According to r²SCAN + spin-orbit coupling + Boltzmann transport with a constant relaxation time, the yttrium rhodium silicide YRh₃Si₂ in No. 74 (r2SCAN structure, axes c < a < b) (remark: the same calculation in r2SCAN missed its lab check on Hall coefficients for a constant mean free path; a component's sign depends on the scattering that is assumed; so anisotropic that a polycrystal's value can lie far from the mean) has a low-field Hall coefficient R_0 for H ∥ a at T = 295 K of 12.1 ×10⁻¹⁰ m³/C, an ordinary Hall coefficient R_0 at 295 K in a weak field parallel to b (negative for electron-like carriers) of 26.6 ×10⁻¹⁰ m³/C, an initial slope dρ_H/dB of the ordinary Hall resistivity at 295 K for B ∥ c (negative if electron-like) of 32.7 ×10⁻¹⁰ m³/C and an ordinary R_H at 295 K (low-field limit, directional average, negative if electron-like) of 23.8 ×10⁻¹⁰ m³/C.
At the HSE06 hybrid DFT level, Al on Si's site in 3C-SiC in F-43m (charge -1) shows a diagonal element of the isotropic on-site force-constant matrix of Al of 20.4 eV/Å².
According to r²SCAN on HSE06 geometries, In on Hf's site in monoclinic HfO2 in P21/c (charge 0, spin 1/2, about C1 symmetry, nucleus: O with 2 Hf at 2.03 to 2.08 Å and 1 In at 2.09 Å, 2.72 Å from the atom with the most spin) (remark: a lower, rearranged state exists) has an e²qQ/h for ¹⁷O of -2.36 MHz and a Voronoi spin population of the atom of 0.032 electrons.
At the RPBE level, Cu on Pt's site in PtSi in Pnma (remark: not checked against measurements; the crystal distorts easily, so it may depend on the cell) shows a formation energy above that of the most favorable Cu site, at the Pt-rich extreme where the formation energy of a native defect falls to zero of 0.81 eV, a formation energy above that of the most favorable Cu site, at the Si-rich extreme where the formation energy of a native defect falls to zero of 0.00 eV and a defect formation energy relative to the lowest-energy Cu site, with chemical potentials halfway between their extremes of 0.24 eV.
According to r²SCAN + spin-orbit coupling, the yttrium ruthenium germanide YRu₂Ge₂ in No. 139 (r2SCAN structure) has a resistivity–mean free path product for transport along a, constant-λ approximation of 19.1 ×10⁻¹⁶ Ω m², a product of bulk resistivity and electron mean free path for current along c, with constant mean free path of 10.8 ×10⁻¹⁶ Ω m² and a ρλ (constant λ, from direction-averaged σ) of 15.2 ×10⁻¹⁶ Ω m².
According to r²SCAN+rVV10 with HSE06 band edges, Li(In) in indium monophosphide (with the pure elements as reservoirs) (remark: not checked against measurements) has a defect formation energy with E_F halfway between the VBM and CBM of 1.22 eV and a ground-state defect charge for E_F − E_V = E_g/2 of -2 e.
At the HSE06 hybrid DFT level, diffusion of the O vacancy along the (01-12) twin boundary in corundum Al2O3 (charge +2) (remark: not checked against measurements; no finite-size charge correction) shows a ΔE_m ([2-1-10]) of 1.21 eV, a ΔE_m ([01-1-1]) of 1.10 eV and a lowest-direction migration energy relative to bulk of -0.77 eV.
At the HISS level, O interstitial near the Si(110) interface with SiO₂ (0.7 Å into the Si from interface 1, bonded to 2 Si at charge 0, Fermi level at the VBM of Si, against O2 molecules) (remark: one site in one model; not checked against measurements) shows a defect formation energy in charge state 0 of -3.20 eV.
According to PBEsol ΔSCF on r²SCAN+rVV10 geometries, a C atom (bonded to H, N and C, and to Si of the surface) of intact adsorbed pyridine on NiSi(010) (clean surface, Pnma indexing, b = shortest axis) (coverage 0.89 per nm²) (remark: not checked against measurements; the thin slab distorts; the surface is metastable, as it has a lower form) has a core-level C 1s binding-energy shift (relative to C bonded to H, N and C in gaseous pyridine, after adding the adsorbate-free surface's work function) of -1.34 eV.
At the HSE06 (partly with r²SCAN force constants) + T-matrix and Boltzmann transport level, Sb on Al's site in wurtzite AlN in P63mc (neutral, 1e20 defects/cm³, 300 K, relaxation-time approximation) (remark: the same calculation in r2SCAN missed its lab check) shows a ν at 50% cumulative κ_L of 6.6 THz and a phonon MFP Λ at κ_cum/κ_L = 50% of 47 nm.
According to detailed balance with unit sticking on r²SCAN+rVV10//rev-vdW-DF2, CH₃I(ads) on W(110) (remark: the same calculation in rev-vdW-DF2 missed its lab check on binding energies) has a log10 of the desorption rate constant in s⁻¹ at 200 °C of 0.7, a log10 of the desorption rate constant in s⁻¹ at 300 °C of 3.1 and a log10 of the desorption rate constant in s⁻¹ at 400 °C of 4.9.
According to r²SCAN+rVV10//rev-vdW-DF2, the elementary step SiHCl₃* → SiHCl₂* + Cl* on the Ni-terminated (100) surface of δ-Ni₂Si (axes b < a < c) (remark: the same calculation in rev-vdW-DF2 missed its lab check; it probably has a faster way to split) has a reaction barrier measured from the adsorbed reactant of 0.28 eV and an apparent activation barrier, referenced to the gas-phase reactant of -1.53 eV.
According to a mean-field microkinetic model on r²SCAN+rVV10//rev-vdW-DF2 (worse than guessing on published processes), thermal ALD of CoAl on Al/Co-terminated CoAl(110) from CoCp(CO)2, then AlH3(N(CH3)3) (doses: 10 Pa for 2 s then 100 Pa for 10 s, with 5 s purges) (remark: this model missed its lab check; the model has no sink for the precursor's carbon, so any that stays limits growth; the slab's lower magnetic state isn't used; the cycles deposit an excess of the co-reactant's metal, with solid Al2O3 favoured; the co-reactant alone keeps depositing its own metal) has a net Al loading per cycle at T = 100 °C of 46000 atoms/nm², a net Co loading per cycle at T = 100 °C of 0.00 atoms/nm², a net Al loading per cycle at T = 200 °C of 4.3e+06 atoms/nm² and a net Co loading per cycle at T = 200 °C of 0.098 atoms/nm².
According to r2SCAN meta-GGA, chlorine substituting for oxygen in amorphous indium gallium oxide with In:Ga = 1:5 (charge +1, as a chloride ion, with Cl bonded to Ga at 2.31 Å, Ga at 2.56 Å, Ga at 2.67 Å) (remark: a learned potential made the glass; a lower form of another sort isn't counted) has a highest harmonic wavenumber of the defect with the host atoms frozen of 319 cm⁻¹ and an AIM charge q(Cl) of that atom of -0.68 e.
At the rev-vdW-DF2//r²SCAN+rVV10 level, the etch reaction NiCl2(s) + H2O(g) → NiCl(OH)(g) + HCl(g) of bulk solid phase of NiCl₂ in R-3m (remark: only r2SCAN+rVV10 has a lab check's verdict) shows an overall reaction energy per removed atom of 2.74 eV.
At the rev-vdW-DF2 level, dissociation of adsorbed Ru(CH₃C(O)CHC(CH₂)O) into Ru* and CH₃C(O)CHC(CH₂)O* on Ru(0001) (remark: this method puts whole depositions too far uphill) shows a reaction energy for separately adsorbed reactants and products of -0.05 eV.